Computed values

Task: estimate the PET-MAD-S 1.6 (machine-learned potential) result for GaAl3N3P [#8] (ε_biax = +3% in the (010) plane, all other strains zero).
Answer: strain energy per atom 25.73 meV atom⁻¹ and average in-plane stress (tensile positive) 9.964 GPa

Task: estimate the Stillinger-Weber (force field) result for ordered Cd0.25Zn0.75Se0.5Te0.5 [#6] (biaxially strained by -1.2% in the (010) plane).
Answer: strain energy per atom 2.722 meV atom⁻¹ and average in-plane stress (tensile positive) -1.362 GPa

Task: estimate the PET-MAD-S 1.6 (machine-learned potential) result for ScInAl2N4 [P-4m2] (+1.2% biaxial strain in the (100) plane).
Answer: strain energy per atom 4.003 meV atom⁻¹ and average in-plane stress (tensile positive) 4.202 GPa

Q: What does PET-MAD-S 1.6 (machine-learned potential) give for WPd2 [#71] (biaxially strained by +2% in the (001) plane)?
A: The strain energy per atom is 16.79 meV atom⁻¹ and the average in-plane stress (tensile positive) is 8.714 GPa.

Task: estimate the PET-OMat-S (machine-learned potential) result for B19 TiAu [Pmma] (-3% biaxial strain in the (100) plane).
Answer: strain energy per atom 23.48 meV atom⁻¹ and average in-plane stress (tensile positive) -7.735 GPa

Task: estimate the CHGNet 0.3.0 (machine-learned potential) result for Sr6AsN [C2/m] (-3% uniaxial strain along [100], other dimensions held).
Answer: strain energy per atom 2.787 meV atom⁻¹ and uniaxial stress (tension positive) -0.798 GPa

Task: estimate the PET-OMat-S+D3(BJ) (machine-learned potential) result for Zn3Cd2In2S8 [F222] (-3.6% biaxial strain in the (001) plane, other dimensions held).
Answer: strain energy per atom 23.31 meV atom⁻¹ and average in-plane stress (tensile positive) -4.925 GPa

Task: estimate the DFT (LDA) result for Sc3Pd2Ni [P4/mmm] (-3% uniaxial strain along [110]) (remark: doubtful).
Answer: strain energy per atom 5.742 meV atom⁻¹

Task: estimate the WC result for RbTaF6 [Fm-3m] (-1% uniaxial strain along [001]).
Answer: strain energy per atom 0.344 meV atom⁻¹ and uniaxial stress (tension positive) -0.420 GPa

Task: estimate the DFT (LDA) result for Sn2PtSe6 [P-31m] (-0.75% biaxial strain in the (0001) plane).
Answer: strain energy per atom 1.032 meV atom⁻¹ and average in-plane stress (tensile positive) -0.957 GPa

Q: What does PET-OMat-S (machine-learned potential) give for WO3 [P-421m] (-1.5% biaxial strain in the (100) plane) (remark: doubtful)?
A: The strain energy per atom is 7.372 meV atom⁻¹ and the average in-plane stress (tensile positive) is -5.585 GPa.

Task: estimate the DFT-PBEsol result for ordered In0.2Ga0.2Al0.6N [#160] (biaxially strained by +3% in the (0001) plane).
Answer: strain energy per atom 24.56 meV atom⁻¹ and average in-plane stress (tensile positive) 10.91 GPa

Q: What does TM give for chalcopyrite-type CuPN2 ([001] axis strained uniaxially by +2.4%)?
A: The strain energy per atom is 3.321 meV atom⁻¹ and the uniaxial stress (tension positive) is 4.983 GPa.

Q: What does DFT-PBEsol give for Cu2CdSiSSe3 [Cm] (+0.8% uniaxial strain along [100])?
A: The strain energy per atom is 0.311 meV atom⁻¹ and the uniaxial stress (tension positive) is 0.591 GPa.

Task: estimate the OFR2 result for ScGaAlN3 [#156] ([1-100] axis strained uniaxially by -1%).
Answer: strain energy per atom 1.265 meV atom⁻¹ and uniaxial stress (tension positive) -4.045 GPa

Q: What does DFT-r2SCAN give for KNaCu2Se2 [P-3m1] (-3% biaxial strain in the (0001) plane)?
A: The strain energy per atom is 20.89 meV atom⁻¹ and the average in-plane stress (tensile positive) is -5.425 GPa.

Q: What does rVV10 give for sulfur dioxide (SO2) [#19] ([001]–[010] shear strain: +3%)?
A: The strain energy per atom is 0.482 meV atom⁻¹ and the shear stress component is 0.301 GPa.

Q: What does AM05 give for rhombohedral perovskite potassium niobate (ε_biax = +2.4% in the (11-20) plane, all other strains zero)?
A: The strain energy per atom is 12.30 meV atom⁻¹ and the average in-plane stress (tensile positive) is 5.774 GPa.

Q: What does DFT-PBEsol give for scheelite-type yttrium orthovanadate ([001] axis strained uniaxially by -2%)?
A: The strain energy per atom is 2.480 meV atom⁻¹ and the uniaxial stress (tension positive) is -3.443 GPa.

Q: What does DFT-PBEsol give for Li3MoO3F3 [#146] (biaxially strained by -2% in the (0001) plane)?
A: The strain energy per atom is 3.736 meV atom⁻¹ and the average in-plane stress (tensile positive) is -3.033 GPa.

Q: What does DFT-r2SCAN give for Cs2Li4Br5Cl [#121] ([100]–[001] shear strain: +2.4%)?
A: The strain energy per atom is 0.689 meV atom⁻¹ and the shear stress component is 0.315 GPa.

Q: What does r2SCAN+D3(BJ) give for Te2O3F2 [P-1] (+1% biaxial strain in the (001) plane)?
A: The strain energy per atom is 0.631 meV atom⁻¹ and the average in-plane stress (tensile positive) is 0.686 GPa.

Task: estimate the PET-OMat-S (machine-learned potential) result for RhPt2Zn [#65] (biaxially strained by -3% in the (001) plane).
Answer: strain energy per atom 31.99 meV atom⁻¹ and average in-plane stress (tensile positive) -11.58 GPa

Task: estimate the PET-OMat-S (machine-learned potential) result for WRuCoNi [#47] (biaxially strained by +1% in the (001) plane).
Answer: strain energy per atom 3.326 meV atom⁻¹ and average in-plane stress (tensile positive) 4.144 GPa

Q: What does DFT-PBEsol give for MgHg3SSe2Te [Cm] (-2.4% biaxial strain in the (100) plane)?
A: The strain energy per atom is 7.961 meV atom⁻¹ and the average in-plane stress (tensile positive) is -1.854 GPa.

Q: What does GFN1-xTB (tight binding) give for InGa3N3As [#8] (ε_biax = +3% in the (010) plane, all other strains zero)?
A: The strain energy per atom is 15.84 meV atom⁻¹ and the average in-plane stress (tensile positive) is 4.960 GPa.

Q: What does PET-OMAD-S+D3(BJ) (machine-learned potential) give for ordered Mg0.25Cd0.25Hg0.5Se [#121] ([100] axis strained uniaxially by -0.8%)?
A: The strain energy per atom is 0.089 meV atom⁻¹ and the uniaxial stress (tension positive) is -0.141 GPa.

Task: estimate the DFT-PBEsol result for Cd3HgS2Se2 [R3m] (+3% biaxial strain in the (10-10) plane).
Answer: strain energy per atom 10.94 meV atom⁻¹ and average in-plane stress (tensile positive) 2.183 GPa

Task: estimate the DFT-r2SCAN result for t-hafnium oxide (ε_biax = +2.4% in the (100) plane, all other strains zero).
Answer: strain energy per atom 15.33 meV atom⁻¹ and average in-plane stress (tensile positive) 8.537 GPa

Task: estimate the DFT-r2SCAN result for Ge2N2O [#44] (biaxially strained by +0.8% in the (001) plane).
Answer: strain energy per atom 1.051 meV atom⁻¹ and average in-plane stress (tensile positive) 1.812 GPa

Task: estimate the SevenNet-l3i5 (machine-learned potential) result for Pt3Au2Cu [#164] ([1-100] axis strained uniaxially by -1%).
Answer: strain energy per atom 0.764 meV atom⁻¹ and uniaxial stress (tension positive) -1.547 GPa

Q: What does PET-MAD-S 1.6 (machine-learned potential) give for wurtzite magnesium selenide [#186] (biaxially strained by +1% in the (0001) plane)?
A: The strain energy per atom is 1.358 meV atom⁻¹ and the average in-plane stress (tensile positive) is 0.795 GPa.